Simulation summary

r2SCAN+rVV10 run on orthorhombic Ag3Sn (100)/cubic zinc gallate (111) stack (remark: this method failed a lab check: work of separation) finished: work of separation = 1.89 J/m²
r2SCAN+rVV10 run on Fm-3m Au(100) on Im-3 IrAs3(100) (remark: this method failed a lab check: work of separation) finished: work of separation = 1.78 J/m²